Calculated properties

- YIn3N4 [Pm-3m], neutral Y vacancy, 32-atom cell, from the pure elements: r2SCAN defect formation energy 10.31 eV
- low cristobalite (SiO2), (001) surface, 8.8 Å film: HSE06 ionization potential 9.33 eV [lab value: SiO2 (amorphous): ionisation energy 9.4 eV]